Ca₄AsSbO (space group I4mm) (-0.8% biaxial strain parallel to (100)) was studied in r2SCAN+D3(BJ), where its volume equals 23.5 Å³/atom.